Simulation summary

We ran LDA on Ag4Mg2Sr (I4/mmm) (remark: doubtful) and found that its density of states N(E) averaged over approximately EF ± 0.2 eV is 0.332 states/eV per atom.

When GaLaH4F2 (I4/mmm) is calculated with SevenNet-0 (machine-learned potential), the atomic volume is 17.5 A^3/atom.

We ran WC on EuCu2Al (R-3m) and found that its density of states N(E) averaged over approximately EF ± 0.2 eV is 1.120 states/eV per atom, its Fermi-surface average of vF is 2.649 10⁵ m/s, its spin polarisation near the Fermi level is 58.38 % and its maximum spin magnetic moment on a single atom is 6.691 Bohr magnetons.

We ran LDA on Sc2Co4MgZn (Amm2) and found that its density of states N(E) averaged over approximately EF ± 0.2 eV is 0.813 states/eV per atom.

We ran LDA on YPd4Cu2Si (R-3m) (+1.5% biaxial strain in the (0001) plane) and found that its theoretical VBM–CBM gap is 0.00 eV.

When TlC4O2F2 (P-1) is calculated with HSE06 (remark: doubtful: it relaxed to a cell whose proportions differ from the given one's by over 8%), the theoretical Eg (direct) is 4.566 eV.

When In2PbSe2Te2 (I-4m2) is calculated with MACE-MPA-0 (machine-learned potential), the ΔEf is -0.29 eV per atom.

We ran r2SCAN on YbRuO3 (Pnma) and found that its total magnetic moment per atom is 0.40 μB per atom.